1. RbAgSn2Br6 [R3]: r2SCAN+rVV10 nearest neighbours (Sn–Br) 2.76 Å, nearest neighbours (Ag–Br) 2.88 Å, nearest neighbours (Rb–Br) 3.36 Å
2. HfVCr [Imma]: DFT-r2SCAN interband ε2 (3 eV) 18, interband ε2 (5 eV) 7.8
3. TaVFe4 [F-43m]: DFT-r2SCAN magnetisation 0.85 T, spin polarisation at Fermi level -36 %
4. Ir2CrAl [I4/mmm]: DFT-r2SCAN interband ε2 (0.5 eV) 35, interband ε2 (0.75 eV) 22, interband ε2 (1 eV) 22, interband ε2 (1.25 eV) 25, interband ε2 (1.5 eV) 28, interband ε2 (2 eV) 28
5. CsAlCr2O8 [C2/m]: DFT-r2SCAN electron density of states mass 7.0 m_e, effective density of conduction states at 300 K 4.6e+20 per cm³, distance to the next conduction band 0.11 eV, hole mass 3.1 m_e, hole density of states mass 4.3 m_e, effective density of valence states at 300 K 2.3e+20 per cm³
6. K2AlF5 (dipotassium pentafluoroaluminate) [P4/mmm]: DFT-r2SCAN electrons per atom (filled shells, K 3p) 6.0, band centre from the valence band top (filled shells, K 3p) -9.61 eV, electrons per atom (filled shells, Al 3p) 0.5, band centre from the valence band top (filled shells, Al 3p) -3.27 eV, electrons per atom (filled shells, F 2p) 5.7, band centre from the valence band top (filled shells, F 2p) -1.55 eV
7. Hf2Ti4Al3N3 [C2/c]: DFT-r2SCAN states at the Fermi level per eV per atom of its element (Hf 5d) 0.49, states at the Fermi level per eV per atom of its element (Ti 3d) 0.80, states at the Fermi level per eV per atom of its element (Al 3p) 0.13, states at the Fermi level per eV per atom of its element (N 2p) 0.055
8. C4H10ClN [Pnma]: r2SCAN+rVV10 shifted to the HSE06 gap refractive index at 589 nm (along a) 1.61, refractive index at 589 nm (along b) 1.59, refractive index at 589 nm (along c) 1.62
9. C15H14ClN [Cc]: r2SCAN+rVV10 energy above hull 204 meV/atom, cohesive energy 5.02 eV/atom, density 1.33 g/cm³
10. Bi2ZnTiO6 [P4mm]: r2SCAN shifted to the HSE06 gap refractive index at long wavelengths 2.36, electronic permittivity 5.55, refractive index at 589 nm 2.47, birefringence at long wavelengths 0.122, birefringence at 589 nm 0.155, Abbe number 16
11. CuZnTi(PO4)3 [R3c]: DFT-r2SCAN hole mass (in the ab plane) 2.2 m_e, hole mass (along c) 13 m_e
12. Mg2PtBi [P4/mmm]: DFT-r2SCAN states at the Fermi level per eV per atom of its element (Pt 5d) 0.26, states at the Fermi level per eV per atom of its element (Bi 6s) 0.033, states at the Fermi level per eV per atom of its element (Bi 6p) 0.44
13. RhAl2 [Fd-3m]: DFT-r2SCAN unscreened plasma energy of free electrons 3.86 eV, lowest plasmon 19.65 eV, sunlight absorbed by an opaque piece 46 %, daylight through a 10 nm film 21 %, mean interband ε2 from 800 to 2500 nm 19
14. Zr5ZnSb2 [I4/mcm]: DFT-r2SCAN resistivity times mean free path along worst axis 36.5 ×10⁻¹⁶ Ω m²
15. KPu4Cl12 [Im-3]: r2SCAN+U band centre from the Fermi level (filled shells, Cl 3p) -4.78 eV
16. RbNbOBr2Cl2 [C2]: r2SCAN+rVV10 distance to the next valence band 0.21 eV
17. YCoCuGe2 [I-4m2]: DFT-r2SCAN energy of formation -0.53 eV per atom
18. Cu3Zn4Ga [Pmma]: DFT-r2SCAN plasma frequency 7.32 eV, rms Fermi velocity 11.1 ×10⁵ m/s, resistivity times mean free path 10.7 ×10⁻¹⁶ Ω m², lowest plasma frequency 6.69 eV, highest plasma frequency 8.14 eV, resistivity times mean free path along best axis 9.31 ×10⁻¹⁶ Ω m²
19. MoO2F2 (molybdenum dioxydifluoride) [Cmcm]: r2SCAN+rVV10 elastic constant (C44) 24.8 GPa, elastic constant (C55) 28.2 GPa, elastic constant (C66) 36.6 GPa
20. Li3Mn2Cl8 [C2/m]: DFT-r2SCAN mean spins with what they induce (Mn) 4.49 μB
21. Cu2ZnAl [Pmm2]: DFT-r2SCAN colour CIELAB (L*) 78, colour CIELAB (a*) -6, colour CIELAB (b*) -9, colour CIELAB (C*) 11
22. Sc4Bi3Se [Cmmm]: r2SCAN+rVV10 mean Bader charge (Sc) 1.56 e, mean Bader charge (Bi) -1.57 e, mean Bader charge (Se) -1.51 e
23. Sr2Co(BO3)2 [C2/m]: r2SCAN+U mean spins with what they induce (Co) 3 μB
24. La3Sc [I4/mmm]: DFT-r2SCAN colour CIELAB (L*) 87, colour CIELAB (a*) 0.00, colour CIELAB (b*) 1, colour CIELAB (C*) 1